{"compound": "(2,4-dimethylpentadienyl)(ethylcyclopentadienyl)ruthenium adsorbed on bare RuO2(110)", "system": "coverage 0.85 per nm², intact", "method": "rev-vdW-DF2", "remark": "partly dissociated, with a bond stretched by over 18%", "shortest adsorbate–surface Ru–O distance [Å]": 2.11}